Task: estimate the r2SCAN result for a (110)-oriented Pt2ZrMg3 surface (space group Pmc2_1, orthorhombic) (3.7 Å film).
Answer: γ_surf 1.39 J/m²

Q: What does PBEsol give for a (010)-oriented Al5P3As2 surface (space group Cm, monoclinic) (5.9 Å film)?
A: The γ_surf is 0.97 J/m².